DFT results

diamond cubic silicon in Fd-3m, Al substitutional neighboring a Zn substitutional (Al_{Si}–Zn_{Si}), charge 0, spin 1/2, about Cs symmetry, nucleus: Si with 3 Si at 2.32 to 2.37 Å and 1 Zn at 2.39 Å, with the most spin, mean of 2 alike
functional: r²SCAN on HSE06 geometries
remark: the cell is far too small for this state; the isotropic part lacks core polarization
Si-29 contact hyperfine constant: -32.5 MHz
²⁹Si anisotropic hyperfine parameter b (with A∥ = a + 2b): -13.3 MHz

4H-silicon carbide, P at the Si position neighboring the H interstitial (P_{Si}–H_{i}), 4H polytype, charge +1, spin 1/2, on the hexagonal site of Si, about C3v symmetry, nucleus: Si with 4 C at 1.86 to 1.93 Å, 2.65 Å from the atom with the most spin, mean of 3 alike
functional: r²SCAN on HSE06 geometries
remark: this charge is never the stable one; the isotropic part lacks core polarization
Si-29 contact hyperfine constant: -42.0 MHz
²⁹Si anisotropic hyperfine parameter b (with A∥ = a + 2b): -1.33 MHz

β-Si3N4 in P63/m, interstitial Fe, charge +2, spin 2, about Ci symmetry, nucleus: Si with 4 N at 1.70 to 1.77 Å, 2.84 Å from the atom with the most spin, mean of 2 alike
functional: HSE06 hybrid DFT
remark: the isotropic part lacks core polarization
Si-29 contact hyperfine constant: -0.14 MHz
²⁹Si anisotropic hyperfine parameter b (with A∥ = a + 2b): -0.64 MHz